Computed values

RPBE//r2SCAN+rVV10 gives the reaction SiH2Cl2(g) → SiHCl2* + H* (dissociative adsorption) at the two atoms of one dimer (bare Si and bare Si) on clean Si(001)-2×1 at an in-plane strain of −1.5% (2.29 nm² cell) (remark: not checked against measurements) an energy of adsorption before reaction, with negative values for bound states of 0.18 eV and an overall reaction energy, from the separated reactants to the product of -1.60 eV.
rev-vdW-DF2//r2SCAN+rVV10 gives the reaction O-H* + Si(nPr)(OMe)3 → O-Si(nPr)(OMe)2* + MeOH (first ligand exchange) on a-SiO2 surface, OH coverage 4.1 nm⁻² (1.45 nm² cell) (remark: not checked against measurements; one patch of a glass that a learned potential made) an energy of adsorption before reaction, with negative values for bound states of -1.36 eV, a net reaction energy including product desorption, from separated reactants to separated products of -0.86 eV, a reaction energy ΔE, separated reactants → adsorbed products (before desorption) of -1.32 eV and a ΔE_des of the gaseous product of 0.46 eV.